Simulation summary

When FeMn₃W₂ (space group P6₃/mmc, hexagonal) is calculated with DFT-r2SCAN, the W 5d orbital occupancy per atom is 5.1, the occupied W 5d band centre relative to E_F is -2.63 eV, the Mn 3d orbital occupancy per atom is 5.7, the occupied Mn 3d band centre relative to E_F is -2.95 eV, the Fe 3d orbital occupancy per atom is 6.8 and the occupied Fe 3d band centre relative to E_F is -2.42 eV.

We ran r2SCAN shifted to the HSE06 gap on Al₂O₁₀Rb₂Si₃ (space group Fdd2, orthorhombic) and found that its index of refraction along a at a wavelength of 589 nm is 1.52, its real part of the refractive index for E ∥ b at 589 nm is 1.53 and its refractive index along the c axis at 589 nm is 1.53.

We ran r2SCAN+rVV10 on CrSe₄Te (space group C2/m, monoclinic) and found that its Cr-site μ_spin magnitude (incl. SOC) is 2.75 μ_B and its Se-site μ_spin magnitude (incl. SOC) is 0.14 μ_B.

When MnNi₂Te₆ (space group C2/m, monoclinic) is calculated with r2SCAN+rVV10, the Ni 3d orbital occupancy per atom is 8.8, the occupied Ni 3d band centre relative to E_F is -2.69 eV, the Mn 3d orbital occupancy per atom is 5.5, the occupied Mn 3d band centre relative to E_F is -3.42 eV, the Te 5s orbital occupancy per atom is 1.9 and the occupied Te 5s band centre relative to E_F is -11.60 eV.

When Br₆NbRb₃ (space group P2₁/c, monoclinic) is calculated with r2SCAN+rVV10, the atomic volume is 35.9 A^3/atom.

We ran DFT-r2SCAN on AgAlO₄Si (space group I4̄, tetragonal) and found that its bulk-to-shear modulus ratio is 2.56, its longitudinal sound velocity is 5.78 km s⁻¹, its sound velocity v_T (shear mode) is 2.93 km s⁻¹, its mean sound velocity v_m is 3.28 km s⁻¹, its Debye temperature is 410 K and its minimum lattice contribution to the thermal conductivity is 1.1 W m-1 K-1.

We ran r2SCAN+rVV10 on C₂₈H₂₂Cl₄O₄ (space group P1̄, triclinic) and found that its effective mass of electrons at an angle of 5° to the crystallographic a axis is 0.65 m_0 and its electron effective mass m_e* at 9° from c is 3.3 m_0.

We ran DFT-r2SCAN on Pd4In3Ga (space group R3) and found that its volume-normalized absorption cross section of a small nanosphere in water (400–700 nm) is 17 μm²/μm³ and its volume-normalized absorption cross section of a small nanosphere in water (700–1350 nm) is 5.1 μm²/μm³.

When Mg3Pd2Ga4 (space group C2/m) is calculated with DFT-r2SCAN, the hyperbolic window width is 0.00 eV and the average interband ε₂ between 800 and 2500 nm is 35.

We ran DFT-r2SCAN on Ba₂KO₁₂Os₃ (space group R3̄m, rhombohedral) and found that its degree of transport spin polarisation is -100 %.

We ran DFT-r2SCAN on CoNiPd2As2 (space group Ibam) and found that its CIELAB lightness L* is 74, its colour parameter a* is 1, its color parameter b* is 2 and its colour coordinate C* (CIELAB) is 2.

We ran r2SCAN+rVV10 on Cl₅FRb₂Ti (space group I4mm, tetragonal) and found that its Rb 4p orbital occupancy per atom is 6.0, its band center ε_4p − E_VBM of occupied Rb states is -8.55 eV, its Ti 3d orbital occupancy per atom is 2.1, its band center ε_3d − E_VBM of occupied Ti states is -2.84 eV, its Cl 3p orbital occupancy per atom is 5.5 and its band center ε_3p − E_VBM of occupied Cl states is -1.45 eV.

We ran DFT-r2SCAN on Ga₅Sc (space group Cmmm, orthorhombic) and found that its heat of formation is -0.21 eV/atom.

We ran DFT-r2SCAN on Sr2CuO2Cl (space group R-3m) and found that its Cu quadrupolar coupling constant C_Q (absolute value) is 53.4 MHz, its maximum copper nuclear quadrupole resonance (NQR) frequency is 26.7 MHz, its V_zz at the O nucleus is 5.67 ×10²¹ V/m², its asymmetry parameter of the electric field gradient at O is 0.00, its O quadrupolar coupling constant C_Q (absolute value) is 3.51 MHz and its maximum oxygen nuclear quadrupole resonance (NQR) frequency is 1.05 MHz.

When Ga₄HfRh₅ (space group P4/mmm, tetragonal) is calculated with DFT-r2SCAN, the unscreened intraband plasma energy is 4.28 eV, the smallest eigenvalue of the unscreened plasma frequency tensor is 3.93 eV, the position of the lowest plasmon resonance is 20.00 eV, the absorptance averaged over the solar spectrum in the opaque limit is 46 %, the visible light transmittance of a 10 nm film is 26 % and the hyperbolic window width is 0.00 eV.

When As₂La₄SSn (space group P2/m, monoclinic) is calculated with r2SCAN+rVV10, the wavelength of the dip in reflectivity is 630 nm and the reflectivity at the dip is 31 %.

When AuCSc₃ (space group I4/mcm, tetragonal) is calculated with DFT-r2SCAN, the ħω_p is 2.35 eV, the RMS Fermi velocity is 2.10 ×10⁵ m/s, the ρ_0 × λ is 23.5 ×10⁻¹⁶ Ω m², the lowest plasma frequency ω_p is 2.14 eV, the maximum plasma frequency is 2.44 eV and the ρλ product along the best axis is 21.6 ×10⁻¹⁶ Ω m².

We ran DFT-r2SCAN on AlInP₂ (space group I4̄2d, tetragonal) and found that its effective mass of conduction electrons within the a–b plane is 0.28 m_0 and its electron mass parallel to the c-axis is 1.2 m_0.

When C₁₆H₁₃FN₂O₆ (space group P2₁, monoclinic) is calculated with r2SCAN+rVV10, the m* of holes at 3° from the a-axis is 27 m_0.

When V(CO3)2 (space group P21/c) is calculated with r2SCAN+U shifted to the HSE06 gap, the real part of the refractive index for E ∥ b at 589 nm is 1.89, the n at 589 nm along the indicatrix axis 3° from the crystallographic c axis is 2.11 and the 589 nm index of refraction with vibration direction approximately normal to (100) is 2.28.

When Au₅Cu₄Pt (space group P4/mmm, tetragonal) is calculated with DFT-r2SCAN, the Pt 5d orbital occupancy per atom is 9.2, the occupied Pt 5d band centre relative to E_F is -2.56 eV, the Cu 3d orbital occupancy per atom is 9.8, the occupied Cu 3d band centre relative to E_F is -2.51 eV, the Au 5d orbital occupancy per atom is 9.7 and the occupied Au 5d band centre relative to E_F is -4.71 eV.

When Ag₅Y₃ (space group P6̄2m, hexagonal) is calculated with DFT-r2SCAN, the real part ε_1 of the complex permittivity for 633 nm light is -3.3 and the ε_2 at 633 nm is 13.

We ran r2SCAN+U on Sr2PuRuO6 (space group P21/c) and found that its J_s is 0.17 T.

When NH4PdCl3 (space group P-4m2) is calculated with DFT-r2SCAN, the Bader partial charge averaged over N sites is -1.13 e, the Bader partial charge averaged over H sites is 0.49 e, the Bader partial charge averaged over Pd sites is 0.81 e and the Bader partial charge averaged over Cl sites is -0.55 e.

We ran DFT-r2SCAN on CoLa₂RaS₅ (space group I4/mcm, tetragonal) and found that its effective mass of conduction electrons within the a–b plane is 4.5 m_0 and its electron mass parallel to the c-axis is 2.7 m_0.

When Ag₄FS (space group P1̄, triclinic) is calculated with DFT-r2SCAN, the single-crystal elastic constant C24 is -12.2 GPa, the single-crystal elastic constant C25 is -10.1 GPa, the single-crystal elastic constant C26 is -1.9 GPa, the single-crystal elastic constant C34 is 4.3 GPa, the single-crystal elastic constant C35 is -14.3 GPa and the single-crystal elastic constant C36 is -5.4 GPa.

When C₁₀H₁₀N₄S (space group P1̄, triclinic) is calculated with DFT-HSE06, the theoretical minimum direct band gap is 3.21 eV and the theoretical band gap including spin-orbit coupling is 3.09 eV.

When AuCu₃Ge₄Sr₂ (space group P4̄m2, tetragonal) is calculated with DFT-r2SCAN, the avg. Bader vol. (Sr) is 18.0 Å^3, the avg. Bader vol. (Cu) is 16.1 Å^3, the avg. Bader vol. (Au) is 23.7 Å^3 and the avg. Bader vol. (Ge) is 20.8 Å^3.

When Ba₃CaF₈ (space group I4/mmm, tetragonal) is calculated with DFT-r2SCAN, the Ba 5p orbital occupancy per atom is 5.9, the band center ε_5p − E_VBM of occupied Ba states is -8.16 eV, the F 2p orbital occupancy per atom is 5.8 and the band center ε_2p − E_VBM of occupied F states is -0.80 eV.

We ran DFT-r2SCAN on C₂Ho₂Re (space group Pnma, orthorhombic) and found that its imaginary part of the interband dielectric function at 3 eV is 12 and its imaginary part of the interband dielectric function at 5 eV is 6.7.

When IrO₆ScSr₂ (space group C2/m, monoclinic) is calculated with DFT-r2SCAN, the average iridium spin moment with its induced spin polarisation included is 1.99 μ_B.

We ran DFT-r2SCAN on C15 Laves phase BaPt₂ and found that its atomic volume is 21.2 A^3/atom.